Simulation summary

hexagonal CrN (space group P-6m2) by DFT (r2SCAN) -> maximum local magnetic moment 1.79 μ_B, magnetisation μ_0M 0.00 T, spin polarization ratio at the Fermi energy (absolute value) 0.0 %, magnetic energy difference ΔE = E_other − E_FM (lowest-energy other order) -78 meV per magnetic atom; vs experimental value: CrN (phase not stated): ordered moment = 2.36 μB (for Cr, 4.2 K, low-temperature distorted phase, neutron diffraction)
CrRhO3 (space group R3c) by DFT (PBE) -> magnetization M 0.60 μ_B/atom